DFT results

1. TiC (titanium carbide) in Fm-3m, Ta solute, chemical-potential range limited by precipitation of the pure elements or by vacancies forming spontaneously, without other compounds as competing phases: r2SCAN (remark: not checked against measurements; this route is in doubt) equilibrium activation energy of diffusion as an interstitial, from its most stable site (Ti-rich) 12.36 eV, equilibrium activation energy of diffusion as an interstitial, from its most stable site (C-rich) 13.16 eV
2. VN (vanadium nitride) in P-6m2, Zn solute, chemical-potential range limited by precipitation of the pure elements or by vacancies forming spontaneously, without other compounds as competing phases: r2SCAN (remark: not checked against measurements; a structure wasn't relaxed in its final electronic state) equilibrium activation energy of diffusion as an interstitial, from its most stable site (V-rich) 7.43 eV, equilibrium activation energy of diffusion as an interstitial, from its most stable site (N-rich) 10.14 eV
3. Pd2Si (palladium silicide) in P-62m, Sn solute, chemical-potential range limited by precipitation of the pure elements or by vacancies forming spontaneously, without other compounds as competing phases: r2SCAN (remark: not checked against measurements; a lower, disordered structure isn't counted; this route is in doubt) equilibrium activation energy of diffusion as an interstitial, from its most stable site (Pd-rich) 5.14 eV, equilibrium activation energy of diffusion as an interstitial, from its most stable site (Si-rich) 3.07 eV
4. NbSi2 (niobium disilicide) in P6_222, Cr solute, chemical-potential range limited by precipitation of the pure elements or by vacancies forming spontaneously, without other compounds as competing phases: PBEsol on r2SCAN geometries (remark: not checked against measurements) equilibrium activation energy of diffusion as an interstitial, from its most stable site (Nb-rich) 3.20 eV, equilibrium activation energy of diffusion as an interstitial, from its most stable site (Si-rich) 5.17 eV
5. Nb4N3 in I4/mmm, Mn solute, chemical-potential range limited by precipitation of the pure elements or by vacancies forming spontaneously, without other compounds as competing phases: optB86b-vdW on r2SCAN geometries (remark: not checked against measurements; this route is in doubt) equilibrium activation energy of diffusion as an interstitial, from its most stable site (Nb-rich) 4.49 eV, equilibrium activation energy of diffusion as an interstitial, from its most stable site (N-rich) 6.51 eV
6. HfN (hafnium nitride) in Fm-3m, Ga solute, chemical-potential range limited by precipitation of the pure elements or by vacancies forming spontaneously, without other compounds as competing phases: PBEsol on r2SCAN geometries (remark: not checked against measurements; this route is in doubt) equilibrium activation energy of diffusion as an interstitial, from its most stable site (Hf-rich) 8.63 eV, equilibrium activation energy of diffusion as an interstitial, from its most stable site (N-rich) 9.99 eV
7. WSi2 in I4/mmm, dissolved Cd, rich limits set by the pure elements or spontaneous vacancies, ignoring other compounds: optB86b-vdW on r2SCAN geometries (remark: not checked against measurements; may not be converged with the cell's size; a lower, disordered structure isn't counted; this route is in doubt) equilibrium activation energy of diffusion as an interstitial, from its most stable site (W-rich) 6.85 eV, equilibrium activation energy of diffusion as an interstitial, from its most stable site (Si-rich) 6.39 eV